Calculated properties

When ordered Mg₀.₅Cd₀.₅Ag (space group No. 225) (keeping the MgAg₂Zn lattice) is calculated with DFT-PBEsol, the near-Fermi-level density of states (DOS, window half-width ≈ 0.2 eV) is 0.246 states/eV per atom and the avg. Fermi velocity vF is 13.99 10⁵ m/s.

We ran DFT-PBEsol on AlMo (space group No. 65) and found that its EPC constant λ is 0.396 and its average distance an electron travels between collisions at 300 K is 9.339 nm.

When InB₃P₄ (space group No. 115) is calculated with DFT (LDA), the volume is 14.0 Å^3/atom.

We ran DFT-PBEsol on anti-CdCl2-type cesium monoxide (pressurized to 3 GPa) and found that its ΔV/V0 is -17.15 %.